DFT results

| Crystal | Case | Method | Remark | Quadrupole coupling C_Q of ¹⁷O [MHz] |
|---|---|---|---|---|
| InGaZnO4 (amorphous) | O atom (bonded to 2 In, 1 Ga and 1 Zn; 2.77 Å from the defect) at an O vacancy holding one H (charge +1; as H on metal; the missing O was bonded to 1 In, 1 Ga and 1 Zn; nearest metals In at 1.9 Å, Ga at 2.3 Å, Zn at 2.4 Å, In at 2.8 Å and In at 3.4 Å) | LAK on r2SCAN geometries | such values missed their lab check; a learned potential made the glass | -2.71 |